Calculated properties

- intermetallic Pd4Cu3Ga2 (P-3m1, no. 164), (10-10) surface plane, 14.5 Å film: PBEsol surface energy 1.7 J/m²
- MnFe3Co (Imm2), (110) surface, 6.0 Å film: PBEsol (remark: doubtful) surface energy 2.9 J/m²
- intermetallic NbRh2Al3 (P4/mmm, no. 123), (1 1 0) surface plane, 6.2 Å film: PET-OMat-S (machine-learned potential) surface energy 1.7 J/m²
- intermetallic MnAgAl2 (P4/mmm, no. 123), (1 1 0) surface plane, 5.9 Å film: HSE06 (remark: doubtful: it includes the strain energy of another functional's geometry) surface energy 1.2 J/m²
- Ca3HfZr2N6 (calcium hafnium zirconium nitride) (C2/m, no. 12), (1 0 0) surface plane, 21.1 Å film: PET-OMat-S (machine-learned potential) surface energy 0.9 J/m²
- intermetallic Pd3Cu (P63/mmc, no. 194), (0001) surface plane, 4.4 Å film: PBEsol+SOC surface energy 1.6 J/m²
- intermetallic PtCu4 (I4/m, no. 87), (0 0 1) surface plane, 3.7 Å film: r²SCAN+SOC surface energy 1.8 J/m²
- CaCoF4 (calcium cobalt fluoride) (I41/a, no. 88), (0 0 1) surface plane, 5.5 Å film: r²SCAN+rVV10 surface energy 0.8 J/m²